## amorphous HfO₂ surface bearing 6.7 OH groups per nm², reaction OctPO3H2 → C8H18O3P* + H* (by O-H scission; OctPO3H2 = octylphosphonic acid), cell footprint 2.39 nm²
r2SCAN+rVV10 results
remark: one patch of a glass that a learned potential made
length of the new H-O bond in the product: 0.98 Å
length of the new O-Hf bond in the product: 2.06 Å

## amorphous Al2O3 with 7.2 OH per nm², carrying the product of O-H* + MoO2Br2 → O-MoO2Br* + HBr, reaction MoO2Br* + H2 → MoHOBr(OH)*, 1.11 nm² cell
r2SCAN+rVV10 results
remark: one patch of a glass that a learned potential made; the slab has a lower form
length of the new H-O bond in the product: 1.02 Å
length of the new Mo-H bond in the product: 1.69 Å

## OH-terminated wz-CoO(0001), 5.7 bridge-bonded OH per nm², a model for cobalt's native oxide, reaction C6H11* + H2O → C6H12O + H* at a full inhibitor layer of 3-hexyne (bound by hexyne + H* → C6H11*; 2.8 per nm²), cell footprint 1.40 nm²
r2SCAN+rVV10 results
length of the new H-O bond in the product (shorter of two): 0.96 Å
length of the new H-O bond in the product (longer of two): 0.96 Å

## amorphous SiO₂ surface bearing 4.1 OH groups per nm², reaction C10H23Si* + H2 → C10H24Si + H* at a full inhibitor layer of (dimethylamino)dimethyl(octyl)silane (bound by SiMe2(nOct)(NMe2) + H* → SiC10H23* + C2H7N; 2.8 per nm²), cell footprint 1.45 nm²
r2SCAN+rVV10 results
remark: one patch of a glass that a learned potential made; the reference surface relaxed to a lower form; the slab has a lower form
length of the new H-O bond in the product: 0.96 Å

## amorphous MoO3 with 4.1 OH per nm² (a model of molybdenum's native oxide), carrying the product of O-H* + Ru(tmm)(CO)3 → O-Ru(CO)3(tmm·H)*, reaction Ru(CO)3(tmm·H)* + H2 → RuH(CO)3(tmm·H)* + H* (with that H on an atom that held the fragment), cell footprint 1.46 nm²
r2SCAN+rVV10 results
remark: one patch of a glass that a learned potential made; the path was followed in a higher electronic state
length of the new H-O bond in the product: 1.02 Å
length of the new Ru-H bond in the product: 1.62 Å

## model ruthenium native oxide, disordered RuO₂ on Ru(0001), OH density 3.8 per nm², reaction O-H* + MoO2Br2 → O-MoOBr2(OH)*, cell footprint 1.57 nm²
r2SCAN+rVV10 results
remark: one patch of a glass that a learned potential made; other bonds change too
length of the new H-O bond in the product: 0.99 Å
length of the new Mo-O bond in the product: 1.91 Å

## TiN(111) with NH adsorbed at full coverage in the would-be N positions of the next layer, reaction N-H* + MoOCl4 → N-MoCl4(OH)*, cell footprint 0.93 nm²
r2SCAN+rVV10 results
length of the new H-O bond in the product: 0.97 Å
length of the new Mo-N bond in the product: 2.58 Å

## amorphous TiO₂, 4.1 OH per nm², after the RuCp2 reaction O-H* + RuCp2 → O-Ru(C₅H₅)* + CpH, reaction Ru(C5H5)* + H2 → RuH(C5H5)* + H* (with that H on an atom that held the fragment), cell footprint 1.46 nm²
r2SCAN+rVV10 results
remark: one patch of a glass that a learned potential made; the path runs on past a lower product
length of the new H-O bond in the product: 0.98 Å
length of the new Ru-H bond in the product: 1.64 Å

## amorphous Ta2O5 with 4.7 OH per nm², carrying the product of O-H* + MoO2(acac)2 → O-MoO2(acac)* + Hacac, reaction MoO2(acac)* + H2 → MoHO(OH)(acac)*, 1.27 nm² cell
r2SCAN+rVV10 results
remark: one patch of a glass that a learned potential made; the precursor's own reaction is doubtful; the reference surface relaxed to a lower form; the slab has a lower form
length of the new H-O bond in the product: 0.96 Å
length of the new Mo-H bond in the product: 1.72 Å

## H-terminated Si(110) (one H per top-layer Si atom), reaction Si-H* + RuO4 → Si-(RuO4·H)*, cell footprint 1.25 nm²
r2SCAN+rVV10 results
length of the new H-O bond in the product: 0.97 Å
length of the new O-Si bond in the product: 1.68 Å